Relaxed structures from a DFT study of a free-standing 1.34 nm diameter [100] nanowire of Ru2Al3 (I4/mmm); 32 atoms per repeat

They can include metastable forms, forms that only their symmetry keeps from distorting, and reference structures, such as a clean host or a free molecule. Many lattices were held, and may come from another functional.

A wire (19 Al and 13 Ru atoms), relaxed in PBEsol:
32
Lattice="3.076 0 0 0 24.6 0 0 -12.3 21.3042" pbc="T F F"
Al 1.538 7.76 4.775
Al 1.538 4.635 4.866
Ru 0 6.236 6.022
Ru 0 9.21 6.035
Ru 0 3.24 6.188
Al 1.538 10.584 7.356
Al 1.538 7.829 7.53
Al 1.538 4.797 7.585
Al 1.538 1.833 7.654
Ru 0 6.407 9.034
Ru 0 3.36 9.128
Ru 0 9.579 9.103
Ru 0 0.377 9.15
Al 1.538 4.891 10.329
Al 1.538 7.958 10.296
Al 1.538 11.125 10.334
Al 1.538 1.831 10.36
Al 0 0.237 11.772
Al 0 3.361 11.847
Al 0 6.408 11.815
Al 0 9.48 11.889
Al 0 12.446 12.306
Ru 1.538 1.791 13.024
Ru 1.538 4.888 13.065
Ru 1.538 7.892 13.067
Ru 1.538 10.853 13.307
Al 0 3.328 14.536
Al 0 6.355 14.564
Al 0 9.281 14.681
Ru 1.538 4.781 15.964
Ru 1.538 7.795 16.041
Al 0 6.252 17.246

A wire (19 Al and 13 Ru atoms, net moment 0.5 μB), relaxed in r2SCAN:
32
Lattice="3.076 0 0 0 24.6 0 0 -12.3 21.3042" pbc="T F F"
Al 1.538 7.765 4.774
Al 1.538 4.638 4.868
Ru 0 6.238 6.009
Ru 0 9.233 6.013
Ru 0 3.218 6.165
Al 1.538 10.587 7.353
Al 1.538 7.841 7.519
Al 1.538 4.798 7.58
Al 1.538 1.833 7.67
Ru 0 6.414 9.03
Ru 0 0.364 9.147
Ru 0 3.362 9.123
Ru 0 9.582 9.095
Al 1.538 4.894 10.328
Al 1.538 7.96 10.297
Al 1.538 11.118 10.331
Al 1.538 1.827 10.354
Al 0 0.254 11.768
Al 0 3.354 11.846
Al 0 6.408 11.814
Al 0 9.484 11.9
Al 0 12.414 12.262
Ru 1.538 1.789 13.036
Ru 1.538 4.888 13.067
Ru 1.538 7.889 13.072
Ru 1.538 10.859 13.328
Al 0 3.345 14.532
Al 0 6.352 14.583
Al 0 9.263 14.678
Ru 1.538 4.778 15.994
Ru 1.538 7.795 16.067
Al 0 6.254 17.265
